Computed values

## PbTi(BO3)2 in R-3
HSE06 results
theoretical min. direct gap: 4.02 eV

## Cu2In2S5Zn in Cm
HSE06 results
theoretical min. direct gap: 1.16 eV

## SSeSi in P2_1/c
HSE06 results
theoretical min. direct gap: 3.72 eV
theoretical E_g (with SOC): 3.69 eV

## rock-salt strontium monoxide
r²SCAN results
theoretical min. direct gap: 3.88 eV
expt.: smallest direct gap = 5.79 eV (NaCl type, single crystal, 2 K, direct gap at X point)